First-principles data

DFT-r2SCAN run on Al3AuLa2Pt4 (P-4m2, No. 115) finished: quadrupole coupling size (Au) = 0.696 MHz, highest NQR line (Au) = 0.348 MHz
DFT-r2SCAN run on Ir2SrZn5 (Immm, No. 71) finished: quadrupole coupling size (Ir) = 121 MHz, highest NQR line (Ir) = 63.3 MHz
DFT-r2SCAN run on AuIrMg2 (P4/mmm, No. 123) finished: quadrupole coupling size (Ir) = 74.4 MHz, highest NQR line (Ir) = 37.2 MHz, field gradient Vzz (Au) = -24.4 ×10²¹ V/m², field gradient's asymmetry (Au) = 0.00, quadrupole coupling size (Au) = 323 MHz, highest NQR line (Au) = 162 MHz
DFT-r2SCAN run on IrScSi (Pnma, No. 62) finished: quadrupole coupling size (Ir) = 323 MHz, highest NQR line (Ir) = 169 MHz
DFT-r2SCAN run on CaHg2O6Te (R-3, No. 148) finished: quadrupole coupling size (Hg) = 396 MHz, highest NQR line (Hg) = 198 MHz, field gradient Vzz (Te) = -0.067 ×10²¹ V/m²
DFT-r2SCAN run on CuAuSe2S2 (P21/m) finished: quadrupole coupling size (Au) = 301 MHz, highest NQR line (Au) = 151 MHz
DFT-r2SCAN run on AuMgSr4 (P2_1/m, No. 11) finished: quadrupole coupling size (Au) = 86.5 MHz, highest NQR line (Au) = 48.9 MHz
DFT-r2SCAN run on MnPd8Au2 (C2/m) finished: quadrupole coupling size (Au) = 9.92 MHz, highest NQR line (Au) = 5.35 MHz
r²SCAN+rVV10 run on Cl2F6OsRb (Pmmn, No. 59) finished: quadrupole coupling size (Os) = 31.7 MHz, highest NQR line (Os) = 18.0 MHz
DFT-r2SCAN run on B4Ca2CoIr2Rh2 (Fmmm, No. 69) finished: quadrupole coupling size (Ir) = 627 MHz, highest NQR line (Ir) = 322 MHz
r²SCAN+rVV10 run on Rb2OsBr4F2 (C2/m) finished: quadrupole coupling size (Os) = 405 MHz, highest NQR line (Os) = 202 MHz
DFT-r2SCAN run on AlAu2BaZn (I-4m2, No. 119) finished: quadrupole coupling size (Au) = 129 MHz, highest NQR line (Au) = 68.7 MHz
DFT-r2SCAN run on F6HgInLi (P4_2nm, No. 102) finished: quadrupole coupling size (Hg) = 116 MHz, highest NQR line (Hg) = 58.8 MHz
DFT-r2SCAN run on Sr6MgCu (Amm2) finished: quadrupole coupling size (Cu) = 11.5 MHz, highest NQR line (Cu) = 5.75 MHz
r²SCAN+rVV10 run on RbOsOCl4 (C2/m) finished: quadrupole coupling size (Os) = 786 MHz, highest NQR line (Os) = 396 MHz
DFT-r2SCAN run on Al2AuPd2 (P4/mbm, No. 127) finished: quadrupole coupling size (Au) = 130 MHz, highest NQR line (Au) = 64.9 MHz